* crystalline W3Ta–a-Al2O3 interface, with 4.5 interfacial O atoms per nm²: r²SCAN (remark: a learned potential made the glass; this method failed its lab check) effective work function (EWF) 4.527 eV